phonons alone in r²SCAN, at 300 K gives Ti2AlC MAX phase in P63/mmc (spin-orbit: if heavy) a phonon-limited electrical resistivity at 300 K (r2SCAN, including any spin-orbit correction) of 11.24 μΩ·cm and an electron mean free path λ at 300 K (r2SCAN, with any SOC correction) of 15.6 nm.

the Boltzmann equation for a metal (on r²SCAN's electron-phonon coupling, with PBEsol's spin-orbit correction) predicts that monoclinic Hf$_2$ZrTaB$_4$ in Pm (spin-orbit: if heavy) has a phonon-limited electrical resistivity at 300 K (r2SCAN, including any spin-orbit correction) of 17.67 μΩ·cm, a ρ$_{ph}$(300 K) along the most conductive axis of 9.05 μΩ·cm, an electrical resistivity anisotropy ratio (max/min) of 4.64, an electron mean free path λ at 300 K (r2SCAN, with any SOC correction) of 7.3 nm, an electron transport relaxation time τ$_{tr}$ at 300 K (Drude model, r2SCAN, incl. any SOC correction) of 12.4 fs and an electrical resistivity of a square nanowire 8 nm wide at 300 K (r2SCAN, with any SOC correction) of 13.3 μΩ·cm.

phonons alone in r²SCAN, at 300 K predicts that tetragonal La4NdRu4As2P2O6 in I4/mmm, no. 139 (spin-orbit: if heavy) has a phonon-limited electrical resistivity at 300 K (r2SCAN, including any spin-orbit correction) of 32.90 μΩ·cm and an electron mean free path λ at 300 K (r2SCAN, with any SOC correction) of 10.2 nm.

phonons alone in r²SCAN, at 300 K gives hexagonal Zr$_3$B$_4$N in P-6m2 (spin-orbit: if heavy) a phonon-limited electrical resistivity at 300 K (r2SCAN, including any spin-orbit correction) of 23.67 μΩ·cm and an electron mean free path λ at 300 K (r2SCAN, with any SOC correction) of 12.0 nm.

the Boltzmann equation for a metal (on r²SCAN's electron-phonon coupling, with PBEsol's spin-orbit correction) predicts that tetragonal ZrPdPt$_2$ in P4/mmm (spin-orbit: if heavy) has a phonon-limited electrical resistivity at 300 K (r2SCAN, including any spin-orbit correction) of 13.31 μΩ·cm, a phonon-limited resistivity at 300 K along the most conductive direction (r2SCAN, with any spin-orbit correction) of 12.28 μΩ·cm, a r2SCAN electrical resistivity anisotropy ratio (max/min, including any SOC correction) of 1.13, an electron mean free path at 300 K of 64.7 nm, an electron transport relaxation time τ$_{tr}$ at 300 K (Drude model, r2SCAN, incl. any SOC correction) of 64.1 fs and an electrical resistivity of a square nanowire 8 nm wide at 300 K (r2SCAN, with any SOC correction) of 55.8 μΩ·cm.

phonons alone in r²SCAN, at 300 K gives tetragonal LaNiPO in P4/nmm (spin-orbit: if heavy) a phonon-limited electrical resistivity at 300 K (r2SCAN, including any spin-orbit correction) of 59.17 μΩ·cm and an electron mean free path λ at 300 K (r2SCAN, with any SOC correction) of 3.7 nm.

phonons alone in r²SCAN, at 300 K gives trigonal Sc2NaSe3 in P-3m1 (spin-orbit: if heavy) a phonon-limited electrical resistivity at 300 K (r2SCAN, including any spin-orbit correction) of 64.68 μΩ·cm and an electron mean free path λ at 300 K (r2SCAN, with any SOC correction) of 4.4 nm.

phonons alone in r²SCAN, at 300 K predicts that orthorhombic Sc$_3$Si$_2$Se in Pmmn (spin-orbit: if heavy) has a phonon-limited electrical resistivity at 300 K (r2SCAN, including any spin-orbit correction) of 34.53 μΩ·cm and an electron mean free path λ at 300 K (r2SCAN, with any SOC correction) of 6.2 nm.

phonons alone in r²SCAN, at 300 K predicts that hexagonal molybdenum phosphide in P-6m2 (spin-orbit: if heavy) has a phonon-limited electrical resistivity at 300 K (r2SCAN, including any spin-orbit correction) of 11.12 μΩ·cm and an electron mean free path at 300 K of 10.7 nm.

phonons alone in r²SCAN, at 300 K gives trigonal TiBe$_2$C$_2$ in P-3m1 (spin-orbit: if heavy) a phonon-limited electrical resistivity at 300 K (r2SCAN, including any spin-orbit correction) of 18.44 μΩ·cm and an electron mean free path λ at 300 K (r2SCAN, with any SOC correction) of 18.2 nm.

the Boltzmann equation for a metal (on r²SCAN's electron-phonon coupling, with PBEsol's spin-orbit correction) predicts that tetragonal Hf$_2$ZnSi$_2$As$_2$ in P-4m2 (spin-orbit: if heavy) has a phonon-limited electrical resistivity at 300 K (r2SCAN, including any spin-orbit correction) of 20.56 μΩ·cm, a phonon-limited resistivity at 300 K along the most conductive direction (r2SCAN, with any spin-orbit correction) of 14.87 μΩ·cm, a r2SCAN electrical resistivity anisotropy ratio (max/min, including any SOC correction) of 5.91, an electron mean free path λ at 300 K (r2SCAN, with any SOC correction) of 15.7 nm, an electron transport relaxation time τ$_{tr}$ at 300 K (Drude model, r2SCAN, incl. any SOC correction) of 20.4 fs and an electrical resistivity of a square nanowire 8 nm wide at 300 K (r2SCAN, with any SOC correction) of 45.0 μΩ·cm.

phonons alone in r²SCAN, at 300 K gives cubic RuRhAl$_2$ in Fm-3m (spin-orbit: if heavy) a phonon-limited electrical resistivity at 300 K (r2SCAN, including any spin-orbit correction) of 2.72 μΩ·cm and an electron mean free path λ at 300 K (r2SCAN, with any SOC correction) of 41.8 nm.

phonons alone in r²SCAN, at 300 K predicts that orthorhombic YGeSi in Cmcm (spin-orbit: if heavy) has a phonon-limited electrical resistivity at 300 K (r2SCAN, including any spin-orbit correction) of 29.57 μΩ·cm and an electron mean free path λ at 300 K (r2SCAN, with any SOC correction) of 4.9 nm.

the Boltzmann equation for a metal (on r²SCAN's electron-phonon coupling, with PBEsol's spin-orbit correction) gives cubic Rh$_2$Sb in Fm-3m (spin-orbit: if heavy) a phonon-limited electrical resistivity at 300 K (r2SCAN, including any spin-orbit correction) of 5.47 μΩ·cm, a phonon-limited resistivity at 300 K along the most conductive direction (r2SCAN, with any spin-orbit correction) of 5.47 μΩ·cm, a r2SCAN electrical resistivity anisotropy ratio (max/min, including any SOC correction) of 1.00, an electron mean free path λ at 300 K (r2SCAN, with any SOC correction) of 21.5 nm, a Drude relaxation time at 300 K of 26.9 fs and an electrical resistivity of a square nanowire 8 nm wide at 300 K (r2SCAN, with any SOC correction) of 20.9 μΩ·cm.

phonons alone in r²SCAN, at 300 K gives hexagonal KNi$_2$In$_9$ in P6/mmm (spin-orbit: if heavy) a phonon-limited electrical resistivity at 300 K (r2SCAN, including any spin-orbit correction) of 24.06 μΩ·cm and an electron mean free path λ at 300 K (r2SCAN, with any SOC correction) of 10.1 nm.

phonons alone in r²SCAN, at 300 K predicts that tetragonal CaYH$_4$ in P4/mmm (spin-orbit: if heavy) has a phonon-limited electrical resistivity at 300 K (r2SCAN, including any spin-orbit correction) of 28.50 μΩ·cm and an electron mean free path λ at 300 K (r2SCAN, with any SOC correction) of 6.8 nm.

phonons alone in r²SCAN, at 300 K predicts that trigonal Sc$_2$Mg$_{12}$N$_3$ in P-3m1 (spin-orbit: if heavy) has a phonon-limited electrical resistivity at 300 K (r2SCAN, including any spin-orbit correction) of 13.40 μΩ·cm and an electron mean free path λ at 300 K (r2SCAN, with any SOC correction) of 15.9 nm.

phonons alone in r²SCAN, at 300 K predicts that hexagonal ordered ScSe$_{0.5}$S$_{0.5}$ in P6$_3$/mmc (spin-orbit: if heavy) has a phonon-limited electrical resistivity at 300 K (r2SCAN, including any spin-orbit correction) of 42.93 μΩ·cm and an electron mean free path λ at 300 K (r2SCAN, with any SOC correction) of 7.8 nm.

phonons alone in r²SCAN, at 300 K gives Ti2B2N in R-3m (spin-orbit: if heavy) a phonon-limited electrical resistivity at 300 K (r2SCAN, including any spin-orbit correction) of 17.07 μΩ·cm and an electron mean free path λ at 300 K (r2SCAN, with any SOC correction) of 6.0 nm.

phonons alone in r²SCAN, at 300 K predicts that MoTcB4 in Pmmn (spin-orbit: if heavy) has a phonon-limited electrical resistivity at 300 K (r2SCAN, including any spin-orbit correction) of 10.95 μΩ·cm and an electron mean free path λ at 300 K (r2SCAN, with any SOC correction) of 12.7 nm.

the Boltzmann equation for a metal (on r²SCAN's electron-phonon coupling, with PBEsol's spin-orbit correction) gives rhombohedral Hf$_2$AsSe$_2$ in R-3m (spin-orbit: if heavy) a phonon-limited electrical resistivity at 300 K (r2SCAN, including any spin-orbit correction) of 69.05 μΩ·cm, a ρ$_{ph}$(300 K) along the most conductive axis of 47.50 μΩ·cm, an electrical resistivity anisotropy ratio (max/min) of 15.68, an electron mean free path λ at 300 K (r2SCAN, with any SOC correction) of 3.7 nm, an electron transport relaxation time τ$_{tr}$ at 300 K (Drude model, r2SCAN, incl. any SOC correction) of 5.5 fs and an electrical resistivity of a square nanowire 8 nm wide at 300 K (r2SCAN, with any SOC correction) of 60.7 μΩ·cm.

phonons alone in r²SCAN, at 300 K gives tetragonal Mg$_5$ZrAg$_4$In$_2$ in P4/mmm (spin-orbit: if heavy) a phonon-limited electrical resistivity at 300 K (r2SCAN, including any spin-orbit correction) of 12.99 μΩ·cm and an electron mean free path λ at 300 K (r2SCAN, with any SOC correction) of 13.3 nm.